Calculated properties

| Compound | Case | Functional | Remark | Forward barrier [eV] | Reverse barrier [eV] |
|---|---|---|---|---|---|
| SiO$_2$ on Si(001), model 3 | Si dangling bond (backed by three Si, a centre of the Pb family) near the interface, 0.9 Å into the Si from interface 1, total charge 0, reaction: Si-F → bare Si + F in a nearby bond | DFT-r2SCAN | one path at one site in one model; more than one step, with one saddle converged; a lower spin state wasn't relaxed; not checked against measurements | 2.85 | 1.13 |